r2SCAN gives a neutral molybdenum vacancy (site 2 of 3) in C3Mo3TaW2 (Cm, no. 8) (27-atom simulation cell, with respect to the elemental phases) (remark: doubtful: it includes the strain energy of another functional's geometry) a formation energy of 2.36 eV.
PBEsol gives the (100) facet of Ba4Bi2O (I4mm, no. 107) (10.4 Å thin film) an ionization potential of 2.29 eV.
rev-vdW-DF2 gives a neutral tungsten vacancy (site 1 of 3) in ordered TaW2.5Mo0.5 (Pbam, no. 55) (supercell size: 32 atoms) a density of states within about 0.4 eV of the Fermi level of 0.553 states/eV per atom.
HSE06 predicts that the (110) facet of Hg2InSe (C2/m, no. 12) (7.8 Å thin film) has a calculated smallest direct gap of 1.062 eV.